Calculated properties

crystal & symmetry & theory & ∂P_a/∂T at constant strain at room temperature [MPa/K] & temperature derivative of thermal pressure in the b direction at room temperature [MPa/K] & c-axis thermal pressure coefficient at room temperature [MPa/K] \\
\hline
Sr3NiPtO6 & R-3c & r2SCAN+U & 4.4 & 4.4 & 4.5 \\